Computed values

transition-state theory on ωB97M-V//r²SCAN+rVV10 with a CCSD(T) cluster correction run on α-cristobalite SiO2(101) with 4.9 single silanols per nm², reaction O-AlEt2* + H2O + H2O → O-AlEt(OH)* + C2H6 + H2O (co-reactant's ligand exchange; following O-H* + AlEt3 → O-AlEt2* + C2H6; the grafted Al is bonded to one O and one OH of the surface), 1.63 nm² cell (remark: r2SCAN+rVV10 missed its lab check on barriers) finished: log10(k/s⁻¹) from the adsorbed state at 100 °C = 1.3, log10(k/s⁻¹) from the adsorbed state at 200 °C = 3.5, log10(k/s⁻¹) from the adsorbed state at 300 °C = 5.0, log10(k/s⁻¹) from the adsorbed state at 400 °C = 6.0
r²SCAN+rVV10 run on a-Ta2O5 slab with 4.7 surface OH per nm², tricarbonyl(trimethylenemethane)ruthenium adsorbed on a full inhibitor layer of ethanol (bound by EtOH + OH* → C2H5O* + H2O; 4.7 per nm²), less one molecule per cell,, 1.27 nm² cell (remark: not checked against measurements; one patch of a glass that a learned potential made; the slab has a lower form) finished: energy change on adsorption of the intact molecule (negative if bound) = -0.65 eV
B2GP-PLYP-D3(BJ)//ωB97X-D3(BJ) run on gaseous SiF(OMe), name: fluoro(methoxo)silicon (remark: not checked against measurements; the ion is at best metastable) finished: adiabatic electron affinity (AEA) = -0.07 eV, anion VDE = 0.29 eV
LDA run on antipolar o-Hf0.5Zr0.5O2 (Pbca) with 3.12% Ca cation substitution compensated by 1.56% vacancies on the O sublattice, clamped to the polar phase's (001) plane at +1% biaxial strain, in its own lowest orientation, one quasi-random Zr16Hf15CaO63 cell (remark: not checked against measurements) finished: calculated bandgap (counting any defect levels) = 3.79 eV
r²SCAN+rVV10 run on amorphous phase of HfSiO4, reaction Si-O + H2O → Si-OH + H-O of one molecule with one Si-O bond, at one 1.62 Å bond picked as typical, with the attacked Si bonded to 4 O, and the leaving O to 2 Si at an angle of 133° to the bond (remark: a learned potential made the glass) finished: calculated Γ-point band gap of the cell before the molecule is introduced = 4.64 eV, calculated Eg (supercell, Γ, pre-reaction complex) = 4.00 eV, calculated zone-center band gap of the transition-state supercell = 4.50 eV, calculated Γ-point electronic gap of the cell in the reaction's final state = 4.63 eV
r²SCAN+rVV10//rev-vdW-DF2 run on Rh(CH3)Cl2(a) → RhCl2(a) + CH3(a), RhAl(110), Al/Rh termination (remark: this method puts whole depositions too far uphill) finished: reaction energy for separately adsorbed reactants and products = -0.41 eV
optB88-vdW//r²SCAN+rVV10 run on clean copper (111) surface, tricarbonyl(2,3-dimethylbutadiene)ruthenium adsorbed on a full inhibitor layer of aniline (bound by aniline → C6H6N* + ½ H2; 5.4 per nm²), less one molecule per cell,, 1.48 nm² cell (remark: not checked against measurements) finished: energy change on adsorption of the intact molecule (negative if bound) = -0.67 eV
PBE0-D3(BJ)/SMD//B3LYP-D4 with 12 explicit outer waters run on protolytic equilibrium [HfCl2(OH)2(H2O)2] ⇌ [HfCl2(OH)3(H2O)]⁻ + H⁺ in aqueous medium (remark: the same calculation in ωB97M-V/SMD missed its lab check; the method's mean absolute error on like measurements is 2.2 log units) finished: −log₁₀ Ka (T = 25 °C) = 3.6
B2GP-PLYP-D3(BJ)//ωB97X-D3(BJ) run on gas-phase dissociative electron attachment e⁻ + HfF2(NMe2)2 → HfF(NMe2)2 + F⁻ (remark: not checked against measurements) finished: thermodynamic threshold (T = 0 K) = 3.62 eV
PBE0-D3(BJ)//ωB97X-D3(BJ) run on gas-phase DEA reaction CF3SH + e⁻ → CF3S⁻ + H, parent molecule: trifluoromethanethiol (remark: not checked against measurements) finished: thermodynamic threshold (T = 0 K) = 0.53 eV
PBE0-D3(BJ)//ωB97X-D3(BJ) run on the product complex of the gas-phase ligand exchange AlCl3 + Al(C2H5)3 → Al(C2H5)Cl2 + Al(C2H5)2Cl, singlet (remark: not checked against measurements) finished: relative enthalpy ΔH at 298 K (isolated reactants taken as zero) = -173.3 kJ mol⁻¹
scalar-relativistic PBE0 run on an isolated pair of neutral Nb and W atoms, lowest electronic state found, head-on collision, by centre-of-mass energy (remark: not checked against measurements) finished: distance of closest approach at 300 eV = 0.935 Å, distance of closest approach at 1000 eV = 0.706 Å, distance of closest approach at 3000 eV = 0.520 Å
RPBE//rev-vdW-DF2 run on the reaction Mo((CH3)3CN)2(N(CH3)2)2* → Mo((CH3)3CN)2(CH3NCH2)(N(CH3)2)* + H* on Mo(110) precovered with 9.1 O per nm², 1.75 nm² cell (remark: the layer rearranges into a higher form than its reference, and a lower one may exist; the barrier may be too high, as the path starts above the reactants' lowest state; the reactant is unbound in this method, so this means little) finished: Ea from the adsorbed reactant = 0.47 eV
PBE0-D3(BJ)/SMD//B3LYP-D4 run on the aqueous oxidation of the Si-H bond of Si(SiH3)2(OH)-H (a cluster model of silicon) by H2O2, 3 further explicit waters, etchant at 1 mol/L, multistep oxidation (remark: this method missed its lab check) finished: effective activation Gibbs energy at 25 °C (maximum rise above the lowest preceding minimum, reactants included) = 109.1 kJ mol⁻¹, lg(k/s⁻¹) per bond from Eyring theory at 25 °C and c(etchant) = 1 mol/L = -6.3
HSE06 on r²SCAN geometries run on amorphous In-Ga-Zn oxide (In:Ga:Zn = 3:1:1), In atom (bonded to 5 O; 3.97 Å from the defect) at interstitial H (charge +1; as a hydroxyl; nearest metals In at 2.5 Å, In at 2.8 Å, In at 2.9 Å, In at 3.1 Å and In at 3.1 Å) (remark: such values missed their lab check, which had only other elements; a learned potential made the glass) finished: QCC C_Q for In-115 = 278 MHz
spin-polarized r²SCAN+rVV10 on geometries relaxed without spin run on tetragonal P4mm PbTiO3(001) slab between two Ir-terminated IrAl(001) contacts held at the same potential, 16 cation planes thick, ending in TiO2 below and PbO above, CsCl-type IrAl strained to fit the film, abrupt single-domain model, at the top electrode (remark: the same calculation in r2SCAN+rVV10 missed its lab check; the electrode is strained by up to 8.3%; carriers spilled into the film in r2SCAN+rVV10, so barriers and fields reflect a pinned band edge, not the interface; includes any change in the interface's bonding) finished: change in electron Schottky barrier height on polarization reversal (P away from minus toward the electrode) = -0.09 eV